Computed values

Formula & Space group & System & Theory & Volume [Å³/atom] \\
\hline
Y2TaNbO8 & P2 & +3% uniaxial strain along [010] & DFT-PBE & 12.8 \\
ordered In$_{0.5}$Ga$_{0.5}$AlO$_3$ & R3 & -3.6% biaxial strain in the (0001) plane & MACE-MPA-0 (machine-learned potential) & 9.5 \\